DFT results

clean mixed-dimer InP(001)-(2×4) surface, neutral Zn atom on In's site, 2.77 nm² cell by r²SCAN+rVV10 (remark: this method missed its lab check; includes a rearrangement of the surface) -> segregation energy from the sixth atomic layer to the second atomic layer (a fourfold site next to one cation) (negative if favourable) 0.00 eV